Task: estimate the PET-MAD-S 1.6 (machine-learned potential) result for Ag$_{4}$CdHgSn$_{2}$S$_{4}$Se$_{4}$ (P1).
Answer: mixing energy relative to Ag$_{2}$CdSnS$_{2}$Se$_{2}$ and Ag$_{2}$HgSnS$_{2}$Se$_{2}$ in the C2 structure 0.087 meV atom⁻¹

Task: estimate the TPSS result for the neutral Si vacancy (next to 2 Ge and 2 Si) in ordered Ge$_{0.625}$Si$_{0.375}$ (P-4m2) (32-atom supercell, Ge-rich conditions) (remark: doubtful: it includes the strain energy of another functional's geometry).
Answer: ΔE$_{f}$ 2.60 eV

Q: What does r²SCAN give for a neutral Ag antisite on the Au site (next to 8 Au and 4 Cu) in Au$_{5}$Ag$_{2}$Cu (C2/m) (pure-element reservoirs, 32-atom supercell)?
A: The ΔE$_{f}$ is -0.04 eV.

Task: estimate the r²SCAN result for Si$_{7}$C$_{5}$Ge$_{2}$ (Imm2).
Answer: cell parameter a 3.122 Å, lattice constant b 24.12 Å and lattice parameter c 4.699 Å

Task: estimate the r2SCAN+rVV10 result for RhSnS (P-1).
Answer: computed widest gap in the density of states around E$_{F}$ 0.257 eV and computed energy gap between occupied and unoccupied states 0.257 eV

Q: What does mBEEF give for the (0001) Sc$_{4}$IrNi$_{2}$ surface (R-3m) (t$_{film}$ = 7.2 Å) (remark: doubtful: it includes the strain energy of another functional's geometry)?
A: The surface energy γ is 1.01 J m-2.

Task: estimate the GGA-PBEsol result for the (10-10) americium(III) chloride surface (P6$_{3}$/m) (t$_{film}$ = 12.7 Å).
Answer: magnetic moment per atom 1.50 Bohr magnetons per atom

Task: estimate the vdW-DF result for the (10-10) TiNi$_{2}$Si$_{6}$ surface (P-3m1) (t$_{film}$ = 9.6 Å) (remark: doubtful: it includes the strain energy of another functional's geometry).
Answer: surface energy γ 1.17 J m-2